Computed values

Zr4InC2S(11-20) surface (P-6m2), 5.0 Å slab / r2SCAN / work function 3.5 eV
TiRu3Al2 (Cmmm), (010) surface, 12.7 Å film / r2SCAN+rVV10 / work function 4.8 eV
Pt3Sn4(110) surface (C2/m), 8.0 Å slab / r2SCAN+SOC / work function 4.6 eV
LaAu(001) surface (Pnma), 8.9 Å slab / r2SCAN / work function 2.7 eV
Ti5In2Sn(100) surface (I4/mmm), 10.3 Å slab / LDA / work function 4.3 eV
AuIn8Bi2, (100) film, about 8 Å thick (on the ordered crystal's own axes), with Ga for the outermost In / LDA / work function 4.2 eV
Ti6GaN(11-20) surface (R-3), 3.8 Å slab / HSE06 / work function 3.7 eV
Hf2PdGe2(100) surface (P4/mbm), 9.8 Å slab / HSE12 / work function 3.5 eV
Ti5NiGa4(110) surface (P4/mmm), 7.8 Å slab / PBEsol / work function 4.1 eV
Pb6S2SeTe3 (C2/m), (010) surface, 6.6 Å film / r2SCAN+rVV10 (remark: doubtful) / work function 4.4 eV
Ti6WIr5(010) surface (Cmmm), 19.3 Å slab / HSE06 / work function 4.7 eV
Hf2MoIn(110) surface (P4/mmm), 7.2 Å slab / PBEsol / work function 4.5 eV
Hf2NiC(110) surface (Cmcm), 13.1 Å slab / HISS / work function 3.3 eV
La5NiTe2(100) surface (Pbam), 12.1 Å slab / r2SCAN / work function 2.7 eV
VNi2Te3 (P2_1/m), ultrathin sheet, 2-layer slab / rVV10 / work function 4.7 eV
MgCu2In, (110) film, about 11 Å thick / BEEF-vdW / work function 4.3 eV